Compound	Space group	Case	Theory	Remark	Result
Sr2CaMgCu4Sb4	C2/m	(001) biaxial strain, ε = -0.5%	DFT-r2SCAN	-	calculated band gap 0.00 eV
NpRh2Ge2	I4/mmm	uniaxial strain ∥ [001]: +4.5%, transverse dimensions constant	DFT-HSE06	-	density of states within about 0.2 eV of the Fermi energy 0.337 states/eV per atom; DOS spin polarization near EF 2.64 %; highest spin moment of any atom 3.839 Bohr magnetons
Sr2CaNAs	P4/mmm	-	DFT (LDA)	doubtful: the gap is so narrow that the bands may be crossed or inverted	calculated band gap 0.13 eV
AgCuAl2Se4	Pmm2	-	DFT-PBEsol	doubtful: it relaxed to a cell whose proportions differ from the given one's by over 8%	total energy with respect to the I-42m-ordered phase -0.300 meV atom⁻¹
LiCaH3	Pm-3m	-	PBEsol+D3(BJ)	-	bulk modulus K 56 GPa
Sc3Au2In	P4/mmm	-	DFT-HSE06	doubtful: it includes the strain energy of another functional's geometry	formation energy from the elements -0.74 eV per atom
MnNiSn	F-43m	-	DFT-PBEsol	-	atomic volume 16.2 A^3/atom
AuSbO2	P63/mmc	-	optPBE-vdW	without LO-TO splitting	highest Γ-point phonon frequency 580 1/cm
Ga4Al2N3AsP2	R3	-	rMS-RPBEl	-	density of states within about 0.4 eV of the Fermi energy 0.073 states/eV per atom
WCo4NiSi9	R3m	-1.2% axial strain in the [1-100] direction	DFT-HSE06	-	calculated band gap 0.00 eV
BaGa2B2O7	R32	-	TM	doubtful	mh* (harmonic average over directions) 8.202 mₑ
Sn3Cd3S2Te4	Pm	-	MACE-MPA-0 (machine-learned potential)	-	atomic volume 30.4 A^3/atom